First-principles data

Q: What does r2SCAN, from the Fermi surface give for rhombohedral Sr₂Rh₃Zn (R3̄m, #166)?
A: The mean plasma frequency is 3.08 eV.

Q: What does r2SCAN, from the Fermi surface give for orthorhombic HfGe (Pnma, #62)?
A: The mean plasma frequency is 2.56 eV.

Q: What does r2SCAN, from the Fermi surface give for orthorhombic Pt₂AuZn₄ (Cmmm, #65)?
A: The mean plasma frequency is 5.88 eV.

Q: What does r2SCAN, from the Fermi surface give for TiP (Fm-3m)?
A: The mean plasma frequency is 5.80 eV.

Q: What does r2SCAN, from the Fermi surface give for rhombohedral Zr₂GeTe (R3m, #160)?
A: The mean plasma frequency is 0.96 eV.

Task: estimate the r2SCAN+rVV10, from the Fermi surface result for tetragonal Mg₅SbI₄ (I4/m, #87).
Answer: mean plasma frequency 4.01 eV

Q: What does r2SCAN+rVV10, from the Fermi surface give for monoclinic Ta₂CoSi₂ (C2/m, #12)?
A: The mean plasma frequency is 2.02 eV.

Task: estimate the r2SCAN+rVV10, from the Fermi surface result for Hf3Te2 (I4/mmm).
Answer: mean plasma frequency 3.09 eV